Formula, Symmetry, System, Functional, DOS near EF (about ±0.4 eV) [states/eV per atom]
C15 HfW2, Fd-3m, "Y substituting for Hf, 1 in 8", GGA-PBEsol, 0.511